Calculated properties

compound & case & theory & e²qQ/h for ⁶⁹Ga [MHz] & spin density integrated over the atom's Voronoi cell [electrons] \\
\hline
GaN & complex formed by beryllium substituting for gallium and indium substituting for gallium, charge 0, spin 1/2, about C1 symmetry, nucleus: Ga with 4 N at 1.93 to 1.96 Å, 1.94 Å from the atom with the most spin & DD-PBE0 on HSE06 geometries & 14.3 & -0.004 \\
monoclinic Ga$_{2}$O$_{3}$ & technetium substituting for gallium, charge +3, spin 1/2, on the Ga site with 4 O at a mean 1.84 Å, about Cs symmetry, nucleus: Ga with 6 O at 1.91 to 2.20 Å, 3.49 Å from the atom with the most spin, mean of 2 alike & r2SCAN on HSE06 geometries & 21.4 & 0.000 \\